Calculated properties

At the r²SCAN level, Ga substituting for As in Ag3AsO4 (P-43n) (1 in 4) shows a mean density of states in a window of roughly ±0.4 eV centred on E<sub>F</sub> of 0.424 states/eV per atom.
According to GGA-PBEsol, Sc substituting for Mg in CsK3Mg2Pb2 (Pm) (1 in 8) has a mean density of states in a window of roughly ±0.4 eV centred on E<sub>F</sub> of 0.403 states/eV per atom.
At the r2SCAN+D3(BJ) level, a Zn-for-Ag substitution (Zn<sub>Ag</sub>) in Cu<sub>3</sub>Ag<sub>2</sub>Pt (Pmmm) (site fraction 1/12) shows a mean density of states in a window of roughly ±0.4 eV centred on E<sub>F</sub> of 0.304 states/eV per atom.
According to HSE, a W-for-Ta substitution (W<sub>Ta</sub>) in FeTaSi (Pnma) (site fraction 1/8) has a mean density of states in a window of roughly ±0.4 eV centred on E<sub>F</sub> of 0.342 states/eV per atom.
At the HSE12 level, a Re-for-W substitution (Re<sub>W</sub>) in chi-Co<sub>3</sub>W (site fraction 1/6) (remark: doubtful: the cells may be in different spin or electronic states, so their differences needn't come from the stated change) shows a mean density of states in a window of roughly ±0.4 eV centred on E<sub>F</sub> of 0.415 states/eV per atom, a spin polarisation near the Fermi level of 13.72 %, a total spin magnetic moment of the cell of 30.36 μ_B and a maximum site-projected spin moment of 1.889 μ_B.
At the HSE level, a neutral Pb vacancy defect (Vac<sub>Pb</sub>) in Pb<sub>2</sub>Zr<sub>6</sub>O (P4/mnc) (periodic cell with 36 atoms) shows a mean density of states in a window of roughly ±0.4 eV centred on E<sub>F</sub> of 0.606 states/eV per atom.
According to GGA-PBEsol, PbPd<sub>2</sub>La<sub>2</sub> (P4/mbm) has a mean density of states in a window of roughly ±0.4 eV centred on E<sub>F</sub> of 0.604 states/eV per atom.
According to GGA-PBEsol, a Ba-for-Ca substitution (Ba<sub>Ca</sub>) (next to 6 Ge) in InCaGe (P6<sub>3</sub>/mmc) (site fraction 1/12) has a mean density of states in a window of roughly ±0.4 eV centred on E<sub>F</sub> of 0.219 states/eV per atom.
According to DFT-LDA, Ti2RuZn (P4/mmm) has a mean density of states in a window of roughly ±0.4 eV centred on E<sub>F</sub> of 0.606 states/eV per atom.
According to r2SCAN+rVV10, RhFe<sub>7</sub> (R-3m) has a mean density of states in a window of roughly ±0.4 eV centred on E<sub>F</sub> of 0.645 states/eV per atom, a spin polarisation near the Fermi level of -52.10 % and a maximum site-projected spin moment of 2.892 μ_B.
At the MS-PBEl level, TiPt3Cu2 (P2/m) shows a mean density of states in a window of roughly ±0.4 eV centred on E<sub>F</sub> of 0.402 states/eV per atom.
According to r²SCAN, a Zn-for-Ni substitution (Zn<sub>Ni</sub>) in Sn<sub>4</sub>AuNi<sub>2</sub> (R-3m) (site fraction 1/8) has a mean density of states in a window of roughly ±0.4 eV centred on E<sub>F</sub> of 0.366 states/eV per atom.
According to BEEF-vdW, Zr5Pb3 (P63/mcm) has a mean density of states in a window of roughly ±0.4 eV centred on E<sub>F</sub> of 0.739 states/eV per atom.
According to HSE, TaMo2CN2 (P-6m2) has a mean density of states in a window of roughly ±0.4 eV centred on E<sub>F</sub> of 0.253 states/eV per atom.
At the GGA-PBEsol level, Al<sub>4</sub>GaInY<sub>2</sub> (P4/mmm) shows a mean density of states in a window of roughly ±0.4 eV centred on E<sub>F</sub> of 0.341 states/eV per atom and an enthalpy of mixing ΔH<sub>mix</sub> from the P4/mmm end members YGaAl<sub>2</sub> and YInAl<sub>2</sub> of 1.813 meV per atom.
According to HISS, a Zr-for-Hf substitution (Zr<sub>Hf</sub>) in Nb<sub>4</sub>HfC<sub>3</sub> (P6<sub>3</sub>/mmc) (x_Zr = 16.7%) has a mean density of states in a window of roughly ±0.4 eV centred on E<sub>F</sub> of 0.351 states/eV per atom.